DFT results

ZrTe2S (space group P21/m) | r2SCAN+D3(BJ) | mean distance d_avg of the 2 nearest atoms from the Zr site: 2.617 Å